BaCdAsF (space group P4/nmm), +1.5% uniaxial strain along [001] | DFT (LDA) | hole effective mass mh* harmonically averaged over directions 0.338 m_e | elastic strain energy 0.712 meV per atom | stress along the uniaxial loading direction (positive for tension) 0.695 GPa
CaMnAl6 (space group P4/mmm) | DFT-HSE06 (remark: doubtful) | spin polarization near the Fermi level -25.36 %